Simulation summary

compound & space group & case & method & remark & result \\
\hline
clean Ru(0001) & - & reaction MoO2Cl2 → MoO2Cl* + Cl* at a full inhibitor layer of trimethoxy(propyl)silane (bound by Si(nPr)(OMe)3 → SiC6H15O3* + ½ H2; 1.9 per nm²), 1.57 nm² cell & optB88-vdW//r2SCAN+rVV10 & not checked against measurements; the inhibitors move aside, over an unknown barrier & ΔE, separated reactants → adsorbed products -2.40 eV \\
gas-phase DEA channel HfCl$_4$(CO) + e⁻ → HfCl$_4$⁻ + CO & - & - & ωB97M-V//ωB97X-D3(BJ) & not checked against measurements & thermodynamic threshold energy at 0 K -0.95 eV \\
ZnPt$_5$P & P4/mmm, #123 & r2SCAN structure & r2SCAN + spin-orbit coupling & - & ρλ along the a axis at constant λ 15.5 ×10⁻¹⁶ Ω m²; product of bulk resistivity and electron mean free path for current along c, with constant mean free path 18.1 ×10⁻¹⁶ Ω m²; ρλ (constant λ, from direction-averaged σ) 16.3 ×10⁻¹⁶ Ω m² \\
reaction MoH2Cp2* → MoH2(cyclo[CCHCHCHCH])(Cp)* + H* on Mo(110) precovered with 11.4 H per nm² & - & 1.75 nm² cell & harmonic transition-state theory on rev-vdW-DF2 & this method missed its lab check on clean surfaces' barriers; an adsorbed state may be short-lived; the barrier may be far too high, as the path may not begin at the reactant's lowest pose; may be too fast, as any rise to the separated fragments isn't counted & base-10 logarithm of the forward reaction rate constant in s⁻¹ at 200 °C 4.1; base-10 logarithm of the forward reaction rate constant in s⁻¹ at 300 °C 5.7; base-10 logarithm of the forward reaction rate constant in s⁻¹ at 400 °C 6.8 \\
Si(110) with a monolayer of F (one on each outermost Si atom) & - & etch step (*Si)(*SiF)2SiF + H2O(g) + H2O(g) → (*Si)(*SiF)2Si(OH) + HF(g) + H2O(g) (H2O replacing F, with a second H2O as the proton's relay), 1.25 nm² cell & r2SCAN+rVV10 & - & Si-O distance at the transition state (a bond that the reaction forms) 1.70 Å; O-H distance at the transition state (a bond that the reaction forms) 1.00 Å; F-H distance at the transition state (a bond that the reaction forms) 1.22 Å; O-H distance at the transition state (a bond that the reaction breaks, shorter of two) 1.14 Å; O-H distance at the transition state (a bond that the reaction breaks, longer of two) 1.68 Å; scissile Si–F bond length in the transition structure 2.10 angstrom \\
c-[C(CCH)CCHCHCH]* + O* → c-[C(CCH)CCCHCH]* + OH* on Ir(211) & - & - & harmonic transition-state theory on r2SCAN+rVV10//rev-vdW-DF2 & the same calculation in rev-vdW-DF2 missed its lab check on barriers; the barrier may be too low, as DFT didn't follow the whole path & log10 k$_{fwd}$ (s⁻¹ per site, unit coverages) at 200 °C -6.4; log10 k$_{fwd}$ (s⁻¹ per site, unit coverages) at 300 °C -3.1; log10 k$_{fwd}$ (s⁻¹ per site, unit coverages) at 400 °C -0.7; lg(k$_{rev}$/s⁻¹) at 300 °C, site-normalised, unit coverages 3.9 \\
wurtzite-type AlN with scandium substituted on 29.2% of the cation sites & - & stress-free, one quasi-random Al34Sc14N48 cell & r2SCAN+rVV10 & this method missed its lab check & in-plane optical dielectric constant (perpendicular to c) 4.88; out-of-plane optical dielectric constant (parallel to c) 5.10 \\
gaseous BF(OH) & - & name: fluoro(hydroxo)boron & ωB97M-V//ωB97X-D3(BJ) & - & B 2s component of the MO emptied upon vertical ionization 42 %; B 2p component of the MO emptied upon vertical ionization 28 %; O 2p component of the MO emptied upon vertical ionization 12 %; F 2p component of the MO emptied upon vertical ionization 8 %; contribution from outside the free atoms' occupied shells to the orbital emptied by vertical ionisation 10 %; root-mean-square orbital radius r$_{rms}$ of the electron removed by vertical ionization 1.4 angstrom \\
gas-phase pre-insertion complex of NbI$_5$ and SiCl$_2$ leading to Nb(SiCl$_2$I)I$_4$ & - & singlet & r2SCAN-D4//ωB97X-D3(BJ) & not checked against measurements & 298 K enthalpy referenced to the isolated reactants -47.2 kJ mol⁻¹ \\
a-InGaZnO$_4$ at a low density of 5.53 g/cm³ & - & Ga atom (neighbours O at 1.84, 1.87, 1.88 and 1.90 Å; nearest metal Zn at 3.21 Å; 4.65 Å from the defect) at an O vacancy (charge +1; the missing O was bonded to 1 In, 1 Ga and 1 Zn; nearest metals Ga at 1.9 Å, In at 2.1 Å, Zn at 2.7 Å, Zn at 2.8 Å and Zn at 3.4 Å) & LAK on r2SCAN geometries & a learned potential made the glass; it may ionize in a larger cell; this form is never the stable one in HSE06 & spin-up minus spin-down s-electron count in the atomic PAW sphere 0.004 electrons; l = 1 projected spin population in the atom's PAW augmentation sphere 0.003 electrons; l = 2 spin population in the atom's PAW augmentation sphere 0.001 electrons \\
wurtzite-type GaN with indium substituted on 16.7% of the cation sites & - & stress-free, one quasi-random Ga40In8N48 cell, single domain & HSE & not checked against measurements & piezoelectric coefficient e$_{33}$ 0.85 C/m²; piezoelectric coefficient e$_{31}$ -0.45 C/m²; piezoelectric coefficient e$_{15}$ -0.32 C/m²; substrate-clamped piezoelectric coefficient (e$_{31}$,f) -0.68 C/m² \\
hydroxylated bixbyite Y2O3(111), with 3.1 bridging OH per nm², after replacing 2.1 OH per nm² by Cl & - & removal of one surface atom as YCl3(g), 1.94 nm² cell & HSE06//r2SCAN+rVV10 & not checked against measurements; an upper bound & removal energy of the most easily removed site found, with surface species providing any ligands 10.75 eV \\
fourth transition state in the aqueous cleavage of the Si-O bond of Si(OSiH3)2(OH)-OSiH3 (a cluster model of SiO2) by NH2O⁻ & - & 3 further explicit waters, etchant at 1 mol/L, associative path; at this point: Si-O breaks & B3LYP-D4/C-PCM & - & Si(central)–O(leaving) bond length 2.423 angstrom; imaginary frequency magnitude 156 cm^-1 \\
isolated Cu adatom on Cu(111) with 0.25 ML O & - & - & GGA-PBEsol & the same calculation in r2SCAN+rVV10 missed its lab check on metal adatoms; the added element's arrangement is assumed & atomic adsorption energy with respect to the isolated atom (negative means binding) -3.517 eV \\
Ni2Si & Pnma & C trapped at a vacancy of Si & r²SCAN & not checked against measurements & log₁₀ c$_v$ for 50% C trapping at 100 °C (c$_v$ in vacancies per host atom) -20.3; log₁₀ c$_v$ for 50% C trapping at 400 °C (c$_v$ in vacancies per host atom) -11.7; log₁₀ c$_v$ for 50% C trapping at 800 °C (c$_v$ in vacancies per host atom) -7.7 \\
V_O defect in amorphous In-Ga-Zn oxide, In/Ga/Zn = 5/1/6 & - & Fermi level at the conduction band minimum, against ½O2 & HISS & a learned potential made the glass; not checked against measurements & inter-sample standard deviation of the lowest formation energy plus the long-range migration barrier, charge state +2 0.35 eV \\
SiH$_3$I(ads) on TiSi$_2$(111) (C54 phase, Si termination) with a precoverage of 15.4 Si/nm² & - & 1.36 nm² cell & rev-vdW-DF2 & the layer is metastable & q$_{Bader}$(ads) 0.00 e; adsorbate-induced work function change -0.14 eV; highest-frequency harmonic mode of the adsorbate 2189 cm^-1 \\
gas-phase reaction Ge(iPr-fmd)2 → Ge(iPr-fmd) + iPr-fmd & - & iPr-fmd: N,N'-diisopropylformamidinato & ωB97M(2)//PBE0-D3(BJ) & not checked against measurements & BDE at 298 K 311.7 kJ mol⁻¹ \\
oxidation of the Ge–Si bond in the SiGe cluster model GeH$_2$(SiH$_3$)-SiH$_3$ by H$_2$O$_2$ in aqueous solution & - & 3 further explicit waters, etchant at 1 mol/L, multistep oxidation & DLPNO-CCSD(T)/CBS//B3LYP-D4 plus ωB97M-V/SMD solvation & this method missed its lab check; ωB97M-V's barriers for Ge and SiGe are far above those from measured etch rates & Gibbs energy of activation at 25 °C taken as the largest increase from the reactants or any preceding minimum 133.8 kJ mol⁻¹; log10 k (Eyring, per bond, k in s⁻¹, 25 °C, 1 M etchant) -10.7 \\
gas-phase dissociation Rh(EtCp)(C2H4) → Rh(C2H4) + EtCp & - & - & ωB97M-V//ωB97X-D3(BJ) & not checked against measurements & bond dissociation energy D_0 3.16 eV \\
4H-SiC(0001), with one H on each top Si atom, after adsorbing 1.0 HF per nm² & - & 0.98 nm² cell & r2SCAN+rVV10 & a rebuilt layer, which a real surface needn't reach; on the hexagonally stacked one of this polytype's two terraces & mean net atomic charge (Bader) before modification, surface Si that gains 1 added F neighbors 2.87 e; mean QTAIM (Bader) atomic charge of surface Si in the modified surface, 1 added F attached 3.04 e; average backbond length to C before the modification for surface Si bound to 1 of the added F (intact backbonds only) 1.879 angstrom; post-modification average Si–C back-bond distance (unbroken bonds) at surface Si sites with 1 added F 1.863 angstrom \\
AlN:Lu (33.3 cat%), layered hexagonal structure with the layers fixed flat & - & clamped to the wurtzite phase's (0001) plane at -3% biaxial strain, one quasi-random Al32Lu16N48 cell & HSE06 on r2SCAN+rVV10 geometries & this method missed its lab check & calculated VBM–CBM gap (counting any defect levels) 3.34 eV \\
elementary step CHOH* + * → CH* + OH* on Si-terminated TaSi$_2$(10$\bar{1}$2) & - & - & optB88-vdW//rev-vdW-DF2 & the same calculation in rev-vdW-DF2 missed its lab check; the surface itself rearranges & energy barrier for the surface reaction from the adsorbed initial state 0.45 eV \\
the gas-phase reaction TiH(OMe)3 → Ti(OMe)3 + H & - & - & a collision-limit estimate on PBE0-D3(BJ) & not checked against measurements & log10 k$_∞$ (s⁻¹), upper bound, 200 °C -7.9; log10 k$_∞$ (s⁻¹), upper bound, 300 °C -3.3; log10 k$_∞$ (s⁻¹), upper bound, 400 °C -0.1 \\
amorphous 2:1:1 indium-gallium-zinc oxide & - & In atom (with a share of the trapped electrons; neighbours O at 2.16, 2.21, 2.22 and 2.34 Å; nearest metal In at 2.83 Å; 3.59 Å from the defect) at interstitial H (charge -1; as a hydroxyl; nearest metals Zn at 2.3 Å, In at 2.6 Å, In at 2.7 Å, In at 3.0 Å and In at 3.0 Å) & HSE06 ΔSCF on r2SCAN geometries & not checked against measurements; a learned potential made the glass; it may ionize in a larger cell; metals trap two of the electrons, and in HSE06 such forms are almost never as stable as charge +1; without the cell's charged background, about 0.2 eV higher per unit of positive charge & In 3d binding energy relative to the average for indium in the defect-free film -0.74 eV \\
wurtzite AlN alloyed with Mg and Ta at 16.7% and 8.33% of the cation sites, respectively & - & (0001) film at -2% biaxial strain, one quasi-random Al36Mg8Ta4N48 cell, uniform polarization reversal through the layered hexagonal structure & r²SCAN & not checked against measurements & ferroelectric switching barrier 480.4 meV per formula unit; ΔE between final and initial polarization states, E$_{final}$ − E$_{initial}$, with dopants kept on their original sites 6.5 meV per formula unit; P$_s$ = ΔP/2 along the c axis 137.2 μC cm⁻² \\
OH-terminated amorphous HfO$_2$ (6.7 OH nm⁻²) & - & reaction O-H* + Hf(NMe2)4 → O-Hf(NMe2)3* + HNMe2 (Hf(NMe2)4 = tetrakis(dimethylamido)hafnium) at a full inhibitor layer of 1,2,4-triazole (bound by triazole + OH* → C2H2N3* + H2O; 4.2 per nm²), less one molecule per cell,, 1.19 nm² cell & rev-vdW-DF2//r2SCAN+rVV10 & not checked against measurements; one patch of a glass that a learned potential made; the top may be a constrained point on the way into the layer & E$_{TS}$ relative to the separated reactants -0.45 eV; increase in TS energy caused by the inhibitor, relative to the uninhibited surface, each at its best site 1.22 eV \\
the gas-phase ion-pair formation e⁻ + SOF → SO⁺ + F⁻ + e⁻ & - & - & CCSD(T)//ωB97X-D3(BJ) & not checked against measurements & thermodynamic threshold energy at 0 K 10.51 eV \\
Al,Si-codoped t-Hf$_{0.5}$Zr$_{0.5}$O$_2$ (P42/nmc) with 12.5% Al and 6.25% Si on the cation sublattice and 3.12% of O sites vacant for charge compensation & - & stress-free, one quasi-random Hf13Zr13Al4Si2O62 cell & r2SCAN+rVV10 & this method missed its lab check; the tetragonal cell is distorted, and is tetragonal only on average; linear only in small fields & mean static dielectric constant at fixed strain 26.5; lowest principal low-frequency permittivity at constant strain, electronic plus ionic 21.1; intermediate principal component of the static permittivity tensor (clamped) 25.6; greatest principal value of the static relative permittivity tensor at zero strain change 32.7 \\
the aqueous cleavage of the Si-N bond of Si(NH2)(OH)2-NH2 (a cluster model of silicon nitride) by HF & - & 3 further explicit waters, etchant at 1 mol/L, associative path & DLPNO-CCSD(T)/CBS//B3LYP-D4 plus ωB97M-V/SMD solvation & this method missed its lab check; the change with temperature is unreliable; ωB97M-V's Si-N barriers are far below those from measured etch rates & log10 k (Eyring, per bond, k in s⁻¹, 80 °C, 1 M etchant) 8.8 \\
the aqueous cleavage of the Si-N bond of Si(NHSiH3)F2-NHSiH3 (a cluster model of silicon nitride) by HF with H3O⁺ & - & 3 further explicit waters, etchant at 1 mol/L, its parts already together, associative path & r2SCAN-D4/SMD//B3LYP-D4 & this method missed its lab check; the change with temperature is unreliable; ωB97M-V's Si-N barriers are far below those from measured etch rates & log10 of the per-bond transition state theory rate in s⁻¹ at 80 °C with 1 M preformed etchant complex 5.7 \\
cyclo[CH$_2$CH$_2$CH$_2$CH$_2$CHCH] adsorbed on WSi$_2$(112), tetragonal polymorph, Si-terminated & - & - & rev-vdW-DF2 & this method missed its lab check & ΔE$_{ads}$ (negative for stable adsorption) -1.36 eV; formation energy with CH$_4$(g) and H$_2$(g) as reference states 3.87 eV \\